Simulation summary

crystal; symmetry; system; method; remark; result; lab value
orthorhombic Ra₂Cu₃O₅; No. 65; -; r2SCAN+U; -; "computed Kane energy at the minimum direct band gap 0.23 eV; computed offset of the absorption edge above E_g 0.33 eV; optical birefringence at 589 nm 1.096; real refractive index (589 nm) 2.44"; -
hexagonal ScCuSi; No. 189; -; r2SCAN meta-GGA; -; K_0 120 GPa; -
orthorhombic SrBiO₂Cl; No. 63; -; r2SCAN+rVV10; -; maximum directional lattice thermal conductivity at room temperature from the Boltzmann transport equation with r2SCAN 6.28 W m-1 K-1; -
Sr3Fe2O5; Immm; -; r2SCAN+U, with HSE06's ε∞; -; static dielectric constant ε_0 14.0; -
orthorhombic Sr₂Pd₄Sn₃; No. 64; -; r2SCAN meta-GGA; -; "crystal density 8.05 g cm⁻³; ΔE vs. competing phases 31 meV/atom; cohesive energy (E_coh) 4.02 eV per atom; electronic density of states at the Fermi level N(E_F) 0.43 per eV per atom"; -
monoclinic LiLa₂RuO₆; No. 14; -; r2SCAN meta-GGA; -; "crystal density 6.51 g cm⁻³; ΔE vs. competing phases -50 meV/atom; cohesive energy (E_coh) 5.99 eV per atom"; -
monoclinic ZnCoSi₂O₆; No. 15; -; r2SCAN+U; -; volume 11.0 Å³/atom; -
triclinic Hf₃ZrN; No. 2; -; r2SCAN meta-GGA; -; "crystal density 11.38 g cm⁻³; cohesive energy (E_coh) 6.74 eV per atom; electronic density of states at the Fermi level N(E_F) 0.607 per eV per atom"; -
Ta4Ir5; I4/mmm; -; r2SCAN meta-GGA; -; "crystal density 19.72 g cm⁻³; ΔE vs. competing phases 34 meV/atom; cohesive energy (E_coh) 8.14 eV per atom; electronic density of states at the Fermi level N(E_F) 0.61 per eV per atom"; -
tetragonal ReAlSi; No. 129; -; r2SCAN meta-GGA; -; volume 13.5 Å³/atom; -
orthorhombic Ni₂Ru(001) slab; No. 71; -; r2SCAN meta-GGA; -; γ_surf 2.33 J/m^2; -
tetragonal CdIn₂Se₄ (cadmium indium selenide); No. 121; -; strained cells' levels (r2SCAN, without spin-orbit coupling); -; deformation potential constant for holes 1.9 eV; -
monoclinic Cu₂SiTe₃; No. 9; -; AMSET without the carriers' screening of phonons (r2SCAN's bands fitted to HSE06's, with spin-orbit coupling); -; "thermoelectric power from AMSET for 10¹⁹ holes/cm³ at 600 K 311 uV/K; hole POP scattering rate at 600 K (undoped crystal) 14.7 per ps; polar optical phonon (POP) fraction of intrinsic hole scattering at 600 K 82 %"; -
CoOs3; Pmmm; -; r2SCAN+DMFT at 600 K with a fixed double counting; -; relative change in resistivity for a tenfold reduction in the assumed scattering rate 77 %; -
orthorhombic HfZr₂Ir₃; No. 71; -; Meep, on r2SCAN; -; "polarization extinction ratio (PER) of the wire grid at 365 nm 36.8 dB; wire-grid transmission for the passed polarisation at 365 nm 63 %"; -
trigonal Bi₄MgTe₇; No. 164; -; r2SCAN+rVV10; -; enthalpy of formation -0.39 eV per atom; -
YInO3; P63cm; temperature: 300, mass of: In, mass: 27.0; Boltzmann equation in r2SCAN, with In's mass set to 27; -; "share of κ_lat due to interband phonon tunnelling at room temperature (r2SCAN, Boltzmann equation, mass substitution on one element) 6.30 %; four-phonon scattering fraction for heat-carrying modes at room temperature from the Boltzmann transport equation with r2SCAN and an altered atomic mass for one element 3.0 %; phonon mean free path at 50% cumulative lattice thermal conductivity at room temperature (BTE, r2SCAN, one element's mass changed) 70.6 nm; BTE-calculated LTC along the a axis at room temperature using r2SCAN with one element assigned a different mass 11.41 W m-1 K-1; κ_L along b at room temperature (r2SCAN, phonon BTE, modified mass for one element) 11.41 W m-1 K-1; lattice thermal conductivity along the c axis at room temperature (BTE, r2SCAN, one element's mass modified) 11.89 W m-1 K-1"; -
monoclinic Sc₂Co₃Si₅; No. 15; -; r2SCAN, from the optical spectrum; -; free-carrier plasma frequency ω_p 1.84 eV; -
WMoB; Fmmm; (110) surface; GGA-PBEsol; -; γ_surf 3.63 J/m^2; -
beta-gallia; -; -; r2SCAN0; without LO-TO splitting; highest-frequency Γ mode without LO–TO splitting 798 1/cm; highest zone-centre phonon = 772 cm⁻¹ (β, 298 K, Ag(10), highest Raman-active mode)
triclinic Na₂Cu₅Si₄O₁₄; No. 2; -; r2SCAN+U; -; net spin moment 0.00 μB per atom; -
rhombohedral CdAlSbTe; No. 160; -; r2SCAN+rVV10; -; enthalpy of formation -0.36 eV per atom; -
FeSiB; Cmcm; -; r2SCAN meta-GGA; -; "average interband ε_2 from 800 to 2500 nm 16.6; spectrally averaged (700–1350 nm) volume-normalised absorption of a small nanosphere in water 6.3 μm² per μm³; spectrally averaged (400–700 nm) volume-normalised absorption of a small nanosphere in water 12.2 μm² per μm³"; -
tetragonal MgHgSe₂; No. 122; -; r2SCAN meta-GGA; -; computed minimum direct band gap 1.21 eV; -
hexagonal Ti₄PN₃(101̄3) slab; No. 194; -; r2SCAN meta-GGA; -; γ_surf 2.02 J/m^2; -
Cu2HgSiTe4; I-42m; -; HSE06+D3; -; net spin moment 0.00 μB per atom; -
cubic Mn₃Rh₁₃; No. 229; -; r2SCAN meta-GGA; -; net spin moment 0.00 μB per atom; -
tetragonal MnGaAl; No. 129; -; r2SCAN, for the best-conducting or the mean polarisation; above a zero of ε1 at 1.22 eV that is too damped to count; energy ħω_pl of the lowest plasma resonance (highest-conductivity or mean polarisation) 16.47 eV; -
rhombohedral Ni₃RhGa₄; No. 146; -; GGA-PBEsol; -; computed band gap 0.00 eV; -
ZnHfN2; Pna21; (320) surface; r2SCAN meta-GGA; may be polar; γ_surf 1.96 J/m^2; -
monoclinic Pd₅B₂; No. 15; -; r2SCAN meta-GGA; -; electrical resistivity at 300 K 19.2 μΩ cm; resistivity = 26 μΩ cm (293 K)
monoclinic PdSO₄ (palladium(II) sulfate); No. 15; -; r2SCAN+rVV10; -; "crystal density 4.40 g cm⁻³; ΔE vs. competing phases 11 meV/atom; cohesive energy (E_coh) 4.24 eV per atom"; -